Computed values

* gas-phase reaction Cu(hfac)(cod) → Cu(cod) + hfac, cod: 1,5-cyclooctadiene, hfac: hexafluoroacetylacetonate: ωB97M-V//PBE0-D3(BJ) (remark: not checked against measurements) reaction enthalpy at 298 K 498.5 kJ/mol
* gas-phase reaction Ru(hfac)2(CO)2 + NH3 → Ru(NH2)(hfac)(CO)2 + Hhfac, hfac: hexafluoroacetylacetonato: ωB97M-V//PBE0-D3(BJ) (remark: not checked against measurements) reaction enthalpy at 298 K 159.4 kJ/mol, Gibbs energy of reaction at 298 K and 1 bar 139 kJ/mol, Gibbs energy of reaction at 500 K and 1 bar 124 kJ/mol, Gibbs energy of reaction at 700 K and 1 bar 108 kJ/mol
* gas-phase reaction SiCl3(NHiPr) → SiHCl3 + HN=CMe2: ωB97M(2)//PBE0-D3(BJ) (remark: not checked against measurements) reaction enthalpy at 298 K 157.8 kJ/mol
* gas-phase reaction CH3CH2NHCH3 → CH3CH2NH + CH3: r2SCAN+rVV10//PBE0-D3(BJ) (remark: not checked against measurements) reaction enthalpy at 298 K 305.5 kJ/mol
* the gas-phase abstraction Nb((CH3)3CN)(N(CH3)2)3 + H → Nb((CH3)3CN)(CH3NCH2)(N(CH3)2)2 + H2: PW6B95-D3(BJ)//ωB97X-D3(BJ) (remark: the same calculation in ωB97M-V missed its lab check on transition metals' reaction enthalpies) reaction enthalpy at 298 K -67.7 kJ/mol
* gas-phase reaction Rh(EtCp)(CO)2 + NH3 → Rh(NH2)(CO)2 + EtCpH: PBE0-D3(BJ) (remark: not checked against measurements) reaction enthalpy at 298 K 181.7 kJ/mol, reaction entropy at 298 K and 1 bar 40 J/(mol K)
* the gas-phase abstraction MoO2I2 + H → MoO2I + HI: PW6B95-D3(BJ)//ωB97X-D3(BJ) (remark: the same calculation in ωB97M-V missed its lab check on transition metals' reaction enthalpies) reaction enthalpy at 298 K -13.9 kJ/mol
* gas-phase protolysis Ni(CH2CHCH2)Cp + HCl → Ni(CH2CHCH2)Cl + CpH: PBE0-D3(BJ)//ωB97X-D3(BJ) (remark: the same calculation in ωB97M-V missed its lab check on transition metals' reaction enthalpies) reaction enthalpy at 298 K 44.2 kJ/mol
* gas-phase reaction cyclo[CH2CH2CH2CH2CH2CH2] → cyclo[CH2CH2CH2CH2CHCH] + H2: PBE0-D3(BJ) (remark: not checked against measurements) reaction enthalpy at 298 K 132.0 kJ/mol, reaction entropy at 298 K and 1 bar 142 J/(mol K)
* gas-phase reaction Al(N(CH3)2)2(EtCp) → AlH(N(CH3)2)(EtCp) + CH3NCH2: RPBE//PBE0-D3(BJ) (remark: not checked against measurements) reaction enthalpy at 298 K 82.2 kJ/mol
* the gas-phase reaction HfI4 + SiH3NHSiH3 → Hf(N(SiH3)2)I3 + HI, second reactant: a molecular model of an imide bridge; surface modeled: silicon nitride: ωB97M-V//ωB97X-D3(BJ) (remark: not checked against measurements; the new group bends back onto the metal, which a surface may not allow) reaction enthalpy at 298 K 31.3 kJ/mol, Gibbs energy of reaction at 100 °C and 1 bar 40.3 kJ/mol, Gibbs energy of reaction at 200 °C and 1 bar 42.3 kJ/mol, Gibbs energy of reaction at 300 °C and 1 bar 44.0 kJ/mol, Gibbs energy of reaction at 400 °C and 1 bar 45.6 kJ/mol
* gas-phase reaction PdCp(allyl) + H2 → Pd(allyl)H + CpH: ωB97M-V//PBE0-D3(BJ) (remark: not checked against measurements) reaction enthalpy at 298 K 127.3 kJ/mol, Gibbs energy of reaction at 298 K and 1 bar 108 kJ/mol, Gibbs energy of reaction at 500 K and 1 bar 95 kJ/mol, Gibbs energy of reaction at 700 K and 1 bar 83 kJ/mol
* gas-phase reaction Mg(OMe)2 → MgH(OMe) + HCHO: ωB97M(2)//PBE0-D3(BJ) (remark: not checked against measurements) reaction enthalpy at 298 K 185.0 kJ/mol
* insertion ZrF4(g) + SiH2(g) → Zr(SiH2F)F3(g): r2SCAN-D4//ωB97X-D3(BJ) (remark: the same calculation in ωB97M-V missed its lab check on transition metals' reaction enthalpies) reaction enthalpy at 298 K -129.4 kJ/mol
* the gas-phase reaction AlH2(OMe) → AlH3 + HCHO: ωB97M(2)//PBE0-D3(BJ) (remark: not checked against measurements) reaction enthalpy at 298 K 220.6 kJ/mol
* gas-phase reaction SiHCl3 → SiCl3 + H: optB88-vdW//PBE0-D3(BJ) (remark: not checked against measurements) reaction enthalpy at 298 K 366.9 kJ/mol
* bimolecular gas-phase addition step HCl + WOF4 → W(OH)ClF4: r2SCAN-D4//ωB97X-D3(BJ) (remark: not checked against measurements) reaction enthalpy at 298 K -17.2 kJ/mol
* the gas-phase reaction Rh(C2H4)2Cp → Rh(C2H4)Cp + C2H4: ωB97M-V//PBE0-D3(BJ) (remark: not checked against measurements) reaction enthalpy at 298 K 158.1 kJ/mol
* gas-phase reaction SiF3N(CH3)2 → SiF3N(CH2)(CH3) + H: ωB97M(2)//PBE0-D3(BJ) (remark: not checked against measurements) reaction enthalpy at 298 K 394.1 kJ/mol
* gas-phase reaction CH3NC(CH3)NCH2 → CH3C(N)NCH2 + CH3: ωB97M-V//PBE0-D3(BJ) (remark: not checked against measurements) reaction enthalpy at 298 K 317.4 kJ/mol
* TaF5 + BH3 → TaHF4 + BH2F (gas-phase ligand exchange): CCSD(T)//ωB97X-D3(BJ) (remark: not checked against measurements) reaction enthalpy at 298 K 24.5 kJ/mol
* gas-phase reaction GaH2(OEt) → GaH + EtOH: ωB97M-V//PBE0-D3(BJ) (remark: not checked against measurements) reaction enthalpy at 298 K 121.7 kJ/mol, Gibbs energy of reaction at 298 K and 1 bar 82 kJ/mol, Gibbs energy of reaction at 500 K and 1 bar 54 kJ/mol, Gibbs energy of reaction at 700 K and 1 bar 27 kJ/mol
* the gas-phase silylation RuCp2 + SiH4 → Ru(SiH3)Cp + CpH: ωB97M-V//ωB97X-D3(BJ) (remark: not checked against measurements) reaction enthalpy at 298 K 328.9 kJ/mol, Gibbs energy of reaction at 100 °C and 1 bar 299.8 kJ/mol, Gibbs energy of reaction at 200 °C and 1 bar 292.2 kJ/mol, Gibbs energy of reaction at 300 °C and 1 bar 284.5 kJ/mol, Gibbs energy of reaction at 400 °C and 1 bar 276.9 kJ/mol
* gas-phase reaction Al(N(CH3)2)2(CH3O) → AlH(N(CH3)2)(CH3O) + CH3NCH2: r2SCAN+rVV10//PBE0-D3(BJ) (remark: not checked against measurements) reaction enthalpy at 298 K 168.7 kJ/mol